Within HSE06, triclinic Ga5 Nb1 Se9 (P1, triclinic) (two dopants in close proximity) is found to have a d_min(Nb–Nb) of 2.618 Å.
Within HSE06, tetragonal YTaO4 (yttrium tantalate) (I41md, tetragonal) is found to have an a-axis length of 6.902 Å, a lattice constant c of 6.605 Å, a mass density of 7.048 g/cm^3, an average distance from each atom to its closest neighbor of 1.998 Å and a min. internuclear distance of 1.892 Å. In the lab, YTaO4 (phase not stated) shows a density of 7.5 g/cm³ (Nb-activated phosphor).
A neutral missing palladium atom (4-fold site) in tetragonal Ag1 Ge4 La2 Pd3 (P-4m2, tetragonal) (cell size N_atoms = 30) was studied in r²SCAN+SOC, where its electronic DOS in a window of about ±0.4 eV centered on the Fermi energy equals 0.453 states/eV per atom.
orthorhombic Ir1 O3 Sr2 (Immm, orthorhombic) was studied in SevenNet-0 (machine-learned potential) (remark: without LO-TO splitting), where its highest Γ-point phonon frequency equals 541 cm⁻¹.
The (110) surface of Rh8In (I4/mmm) (11.5 Å film) was studied in MVS, where its work function Φ equals 4.9 eV.
Within HSE06, Sn2MgO3 (Pmn21) is found to have a mass density of 4.402 g/cm^3, an average distance from each atom to its closest neighbor of 1.989 Å, an a-axis length of 3.321 Å, a b-axis length of 4.932 Å, a lattice constant c of 14.26 Å and an avg. distance from Mg to its 3 NNs of 1.913 Å.
Within HSE06, Mn2Bi3 (R-3c) is found to have a magnetization M of 1.5 μB/atom.
Within HSE06, the (101) face of tetragonal La3 N6 V2 (I4/mmm, tetragonal) (11.4 Å thick) is found to have a computed band-gap energy of 0.0 eV.
An ultrathin sheet of ZrW2O8 (zirconium tungstate) was studied in HSE12s, where its computed largest spacing between adjacent energy levels near the Fermi level equals 5.527 eV and its computed E_gap (HOMO-LUMO) equals 5.527 eV.
Within HSE06, cubic Co1 In1 Rh1 Sc1 (F-43m, cubic) (remark: doubtful: it includes the strain energy of another functional's geometry) is found to have an E_f of -0.6 eV atom⁻¹.
Within HSE12, antimony substituting for iron (6-fold site) in tetragonal Fe3O4 (ferroferric oxide) (I41/amd, tetragonal) (1-in-12 replacement) is found to have a total magnetic moment per cell of 49 μB and a highest spin moment of any atom of 4.218 μB.
A neutral missing phosphorus atom in trigonal Al2 In1 P1 Sb2 (P3m1, trigonal) (cell size N_atoms = 54) was studied in r2SCAN, where its mean radial displacement of the defect's first coordination shell (positive outward) equals -0.494 Å and its maximum displacement of a host atom from its unrelaxed position equals 2.502 Å.
Within r²SCAN+D3(BJ), triclinic ordered TiPtS3Te0.5Se0.5 (P1, triclinic) (remark: doubtful: the gap is so narrow that the bands may be inverted) is found to have a CBM effective mass of 0.43 m_e.
Phosphorus substituting for sulfur in a sheet of NbS2 (niobium disulfide) (1-in-24 replacement) was studied in HSE06 (remark: doubtful), where its work function Φ equals 5.5 eV.
tetragonal Ga2 Y1 Zn2 (I4/mmm, tetragonal) was studied in HSE06, where its computed band-gap energy equals 0.0 eV.
Within PET-OMAD-S (machine-learned potential), rhombohedral C4 Nb2 Ti1 W1 (R3m, rhombohedral) (remark: without LO-TO splitting) is found to have a highest Γ-point phonon frequency of 691 cm⁻¹.
Within WC, the (10-11) face of 4H-germanium (P63/mmc, hexagonal) (film thickness: 7.6 Å, termination: H) is found to have a CBM depth below vacuum of 3.4 eV.
Within LDA, selenium substituting for sulfur (5-fold site) in orthorhombic Cu1 Rb1 S3 U1 (Cmcm, orthorhombic) (1-in-18 replacement) is found to have an electronic DOS in a window of about ±0.4 eV centered on the Fermi energy of 1.046 states/eV per atom, a spin polarization ratio near the Fermi energy of 95.73 %, a total magnetic moment per cell of 12 μB and a highest spin moment of any atom of 1.762 μB.
Chromium substituting for germanium (6-fold site) in monoclinic CaGe2O5 (1-in-8 replacement) was studied in r2SCAN, where its total magnetic moment per cell equals 2 μB and its highest spin moment of any atom equals 1.800 μB.
An ultrathin sheet of monoclinic ordered In0.5Ga0.5S (Cm, monoclinic) (layer count 1) was studied in HSE06+D3, where its average distance from each atom to its closest neighbor equals 2.390 Å, its thickness d from the bottommost to the topmost atom equals 3.013 Å, its a-axis length equals 3.728 Å and its b-axis length equals 10.38 Å.
Scandium substituting for hafnium (site 2 of 2) in hexagonal As4 Hf3 Sr1 (P63/mmc, hexagonal) (1-in-18 replacement) was studied in r2SCAN, where its ΔE_sub equals -1.0 eV.
Within r²SCAN+rVV10, a neutral Ti vacancy (site 2 of 2) in TiMoSeTe3 (P3m1) (36-atom cell) is found to have an electronic DOS in a window of about ±0.4 eV centered on the Fermi energy of 0.399 states/eV per atom.
monoclinic Cd1 Mg4 Mn3 S4 Te4 (Cm, monoclinic) was studied in r2SCAN, where its V/N equals 28 Å³ per atom.
Within HSE06, a neutral missing oxygen atom (site 2 of 4) in orthorhombic ordered Ba0.5Ca0.5SnO3 (Pmn21, orthorhombic) (cell size N_atoms = 40) is found to have a computed largest spacing between adjacent energy levels near the Fermi level of 1.678 eV and a computed E_gap (HOMO-LUMO) of 1.678 eV.
Within PBEsol, NiBiTe (P3m1) (remark: without LO-TO splitting) is found to have a highest Γ-point phonon frequency of 214 cm⁻¹.
Within r²SCAN+rVV10, boron substituting for germanium in scheelite-type zirconium germanate (1-in-8 replacement) is found to have a total magnetic moment per cell of 1 μB and a highest spin moment of any atom of 0.178 μB.
Within optB88-vdW, Ba2Pd4ZnIn3 (C222) is found to have an electronic DOS in a window of about ±0.4 eV centered on the Fermi energy of 0.525 states/eV per atom.
Within HSE06, the (11-20) surface of SrCaAu2Zn2 (P-3m1) (9.0 Å film) is found to have a work function Φ of 3.1 eV.
Within r²SCAN+rVV10, trigonal Ca1 Co2 P2 (P3221, trigonal) (remark: doubtful: the k-points may have missed a band edge, or a crossing of bands) is found to have a computed largest spacing between adjacent energy levels near the Fermi level of 0.248 eV and a computed E_gap (HOMO-LUMO) of 0.248 eV.
Within r2SCAN, the (10-10) face of hexagonal Cu1 Ni1 Sr2 (P63/mmc, hexagonal) (7.2 Å thick) is found to have an average distance from each atom to its closest neighbor of 2.665 Å, a height difference between the highest and lowest nuclei in the film of 6.003 Å and a min. internuclear distance of 2.328 Å.
Within r²SCAN-L, yttrium substituting for thorium in Th3P4-type Th3As4 (1-in-12 replacement) is found to have a ΔE_sub of 0.7 eV.
tetragonal ordered Zr3.5Ti0.5CoAg3 (I4mm, tetragonal) was studied in r2SCAN (remark: doubtful), where its electronic DOS in a window of about ±0.4 eV centered on the Fermi energy equals 0.923 states/eV per atom and its highest spin moment of any atom equals 1.469 μB.